First-principles data

compound, case, method, remark, result
GaAlAs2 (P-4m2) with a substitutional Cd concentration of 6.8×10²⁰/cm³ (6.25% of Ga lattice sites), "ordered alloy, periodic array of neutral dopants, at the undoped r2SCAN lattice, no spin-orbit coupling", TASK on r²SCAN geometries, the same calculation in HSE06 missed its lab check, "calculated hole-induced band gap change in the pristine host (jellium model, equal carrier density) 0.015 eV; optical effective mass of the undoped host with the same number of holes in a jellium background 0.481 m_e; unscreened plasma frequency ħω_p (undoped host, same hole density, compensating jellium) 1.40 eV"
"Si-doped γ-InSe (space group R3m), 2% Si on the In sublattice, 3.4×10²⁰ cm⁻³", "bulk layered crystal, periodic array of neutral dopants, site beside 3 Se and 1 In (in its layer's lower half, along z), at the undoped r2SCAN+rVV10 lattice, site symmetry 3m, no spin-orbit coupling", LAK on r²SCAN+rVV10 geometries, "the same calculation in HSE06 missed its lab check; another form is close in energy, and other methods may prefer it", "calculated ΔEg (undoped host, same electron density, jellium background) 0.000 eV"
cubic ZnS (F-43m) with a 3.12% Cl fraction on the S sublattice (8.0×10²⁰ cm⁻³), "periodic array of neutral dopants, at the undoped r2SCAN lattice, no spin-orbit coupling", HSE06 on r²SCAN geometries, this method missed its lab check, "calculated ΔEg (undoped host, same electron density, jellium background) -0.094 eV"
"BP:Te (F-43m, [Te] = 2.7×10²¹ cm⁻³, 6.25% of the P sublattice)", "periodic array of neutral dopants, at the undoped r2SCAN lattice, no spin-orbit coupling", LAK on r²SCAN geometries, the same calculation in HSE06 missed its lab check, "calculated ΔEg (undoped host, same electron density, jellium background) -0.022 eV; Drude effective mass of the pure host with as many conduction electrons on a homogeneous positive background 0.451 m_e; unscreened ħω_p (undoped host, same electron count, jellium background) 2.86 eV"
"Sc-doped ZnO (P63mc, 1.39% of Zn sites substituted, 5.9×10²⁰ cm⁻³)", "periodic array of neutral dopants, at the undoped r2SCAN lattice, no spin-orbit coupling", TASK on r²SCAN geometries, the same calculation in HSE06 missed its lab check, "calculated ΔEg (undoped host, same electron density, jellium background) -0.029 eV; increase in the optical gap ΔEg,opt (undoped host, equal electron density in jellium) 0.857 eV; Drude effective mass of the pure host with as many conduction electrons on a homogeneous positive background 0.397 m_e; unscreened ħω_p (undoped host, same electron count, jellium background) 1.43 eV"
bulk GaN (P63mc) in which hafnium occupies 6.25% of the gallium positions (impurity density 2.7×10²¹ cm⁻³), "periodic array of neutral dopants, at the undoped r2SCAN lattice, no spin-orbit coupling", TASK on r²SCAN geometries, the same calculation in HSE06 missed its lab check, "calculated ΔEg (undoped host, same electron density, jellium background) -0.101 eV; increase in the optical gap ΔEg,opt (undoped host, equal electron density in jellium) 2.148 eV; Drude effective mass of the pure host with as many conduction electrons on a homogeneous positive background 0.601 m_e; unscreened ħω_p (undoped host, same electron count, jellium background) 2.51 eV"
2H-MoTe2 (P63/mmc) with Nb on 4.17% of the Mo sites (5.4×10²⁰ cm⁻³), "bulk layered crystal, periodic array of neutral dopants, at the undoped r2SCAN+rVV10 lattice, no spin-orbit coupling", TASK on r²SCAN+rVV10 geometries, the same calculation in HSE06 missed its lab check, "calculated hole-induced band gap change in the pristine host (jellium model, equal carrier density) 0.003 eV"